Computed values

Q: What does DFT (r2SCAN) give for VSi2 on CdZnTe2 (001)?
A: The interfacial energy is 1.60 J/m^2.